First-principles data

PW91 predicts that ordered Ta$_{0.25}$Nb$_{0.75}$C (space group Pm-3m) (remark: doubtful: it includes the strain energy of another functional's geometry) has a ΔH$_{mix}$ relative to TaC (Fm-3m) and NbC (Fm-3m) of -2.369 meV/atom.